{"compound": "Ta", "space_group": "Im-3m", "system": "substitutional Cr dopant (CrTa)", "method": "RPBE", "remark": "it's magnetic in only some functionals", "m_loc(Cr defect), sign relative to the total moment of the cell [μB]": 0.00}